## Ru(0001)/a-SiO2/Ru(0001) stack with 1.1 extra O atoms per nm², Ru atom (bonded to 1 O at 1.93 Å and 9 Ru at 2.55 to 2.75 Å; bonded to the added O; 4.1 Å into the electrode from the electrode's other outer plane) at interstitial O (3.5 Å into the electrode from the electrode's outer plane) in a stack
LAK ΔSCF on r2SCAN geometries results
remark: atoms' shifts narrowly missed their lab check; one small model of the interface
Ru 3d core-level shift relative to the same atom in the defect-free structure: 0.23 eV